Q: What does r2SCAN+rVV10 give for MoO2Cl2 adsorbed on a full inhibitor layer of CF3COOH (bound by CF3COOH + NH2* → C2O2F3* + NH3; 3.4 per nm²), less one molecule per cell, on amorphous Si3N4 with 4.3 NH2 and 4.3 NH per nm² (1.16 nm² cell) (remark: one patch of a glass that a learned potential made; the slab has a lower form)?
A: The shortest distance from the molecule's O to the surface's H is 2.11 Å, the shortest distance from the molecule's Mo to the surface's N is 2.40 Å, the Δz of the precursor's Mo from the undisturbed layer's top heavy atom, positive above it is -2.0 Å and the net Bader charge on the adsorbed molecule is -0.13 e.

Q: What does optB88-vdW//rev-vdW-DF2 give for TiCpCl3 adsorbed on Al-terminated γ-TiAl(110) (remark: the same calculation in rev-vdW-DF2 missed its lab check on binding energies)?
A: The free energy of adsorption with harmonic vibrational contributions at 200 °C and 10 Pa is 0.21 eV, the free energy of adsorption with harmonic vibrational contributions at 300 °C and 10 Pa is 0.46 eV and the free energy of adsorption with harmonic vibrational contributions at 400 °C and 10 Pa is 0.71 eV.

Task: estimate the rev-vdW-DF2 result for the cyclo[C(CC)CHCHCHCHCH] surface species on molybdenum (111).
Answer: shortest C–Mo bond length between adsorbate and surface 2.12 Å and longest intra-adsorbate C-C bond length 1.46 Å

Task: estimate the ωB97X-D3(BJ) result for the reactant complex of the gas-phase abstraction Ru(EtCp)2 + CH3 → Ru(cyclo[C(CH2CH2)CHCHCHCH])(EtCp) + CH4 (multiplicity: doublet).
Answer: S − ΣS(free reactants) at 298 K, 1 bar -102.2 J/(mol K), Hirshfeld charge of the first reactant fragment 0.00 e and summed atomic spin populations Σρ_spin of the reactant 1 fragment 0.02

Q: What does ωB97X-D3(BJ) give for gaseous SiMe2(OtBu) (name: (tert-butoxo)dimethylsilicon)?
A: The net atomic charge of silicon in the Hirshfeld scheme is 0.31 e, the Hirshfeld charge q(CH3) of each methyl ligand is -0.08 e, the total Hirshfeld charge of the OC(CH₃)₃ fragment is -0.13 e, the integrated spin density on the Si atom (Hirshfeld partitioning) is 0.70, the sum of Hirshfeld atomic spin populations within each CH3 ligand is 0.08 and the Hirshfeld spin on the OC(CH3)3 fragment is 0.12.

Task: estimate the CCSD(T)//PBE0-D3(BJ) result for the gas-phase reaction SbMeCl2 → SbCl2 + Me.
Answer: BDE_298 247.8 kJ mol⁻¹

Task: estimate the LDA on rescaled PBEsol geometries result for the step (edge ∥ [011]) on the (100) surface (Al termination) of AlNi (Pm-3m) (stoichiometric step of single-layer height, not reconstructed, (2 -1 1) vicinal model, terrace width = 4.0 Å, energetically preferred edge termination (PBEsol, midpoint chemical potentials), lowest edge coordination number 6 at Al) (remark: the same calculation in r2SCAN+rVV10 missed its lab check).
Answer: step formation energy E_step per unit cell along the step 485 meV and step line energy 120.9 meV/Å

Q: What does scalar-relativistic r2SCAN give for a neutral In atom interacting with a neutral Hg atom in vacuum (In → Hg (at rest), vs. E_lab, classical scattering on the repulsive part of V(r), lowest state found) (remark: not checked against measurements)?
A: The cross-section for nuclear stopping at an energy of 157 eV is 427 eV Å², the cross-section for nuclear stopping at an energy of 472 eV is 840 eV Å², the cross-section for nuclear stopping at an energy of 1572 eV is 1610 eV Å² and the cross-section for nuclear stopping at an energy of 4717 eV is 2710 eV Å².

Task: estimate the binary-encounter-Bethe (BEB) theory on Hartree-Fock orbitals with an ωB97M-V threshold result for gaseous Mg(NH2)(NEt2) (name: amido(diethylamido)magnesium) (remark: not checked against measurements).
Answer: maximum total ionisation cross section by electron impact 18.7 Å² and incident electron energy at maximum ionization cross section 72 eV

Q: What does HSE06 ΔSCF on r2SCAN geometries give for an O atom (neighbours Ga at 1.87 Å (which has 4 O), Zn at 1.90 Å (4 O), Zn at 1.91 Å (4 O)) in InGaZnO4 (amorphous, low density, 5.24 g/cm³) (non-defective cell, melt-quench realization 4) (remark: not checked against measurements; a learned potential made the glass)?
A: The core-electron binding energy shift ΔCEBE of O 1s from the O mean in the defect-free film is 0.08 eV.

Q: What does LC-ωPBE-D3(BJ)/SMD//B3LYP-D4 give for the aqueous oxidation of the Si-H bond of SiH-H on an edge of a ten-atom cage cut from silicon and capped with H, as on a (100) face (a cluster model of silicon) by peracetic acid (stepwise oxidative pathway, 1 M etchant, 3 added explicit waters) (remark: this method missed its lab check)?
A: The Gibbs free energy of association of the separated reactants into the reactant complex at 25 °C is 18.4 kJ mol⁻¹, the Gibbs energy of the addition intermediate at 25 °C measured from the isolated reactants is 97.2 kJ mol⁻¹, the Gibbs free energy of TS2 (H–O formation, Si–H and O–O cleavage, H transfer) relative to the separated reactants at 25 °C is 155.3 kJ mol⁻¹ and the relative Gibbs energy of the post-reaction complex (25 °C, separated reactants as zero) is -394.4 kJ mol⁻¹.

Task: estimate the DFT-r2SCAN result for substitutional Al paired with interstitial C (Al_Si–C_i) in Si (charge -1, Cs symmetry, atom: the defect's C, with 3 Si as neighbours).
Answer: largest principal self-force constant with all other atoms frozen 44.9 eV/Å², on-site IFC (intermediate axis, other atoms fixed) 20.5 eV/Å² and on-site force constant along the softest direction (all other atoms fixed) 1.53 eV/Å²